formula & symmetry & theory & calculated band gap E$_g$ [eV] \\
\hline
Ag$_2$ZnPtO$_4$ & P2/m, no. 10 & HSE06 & 1.40 \\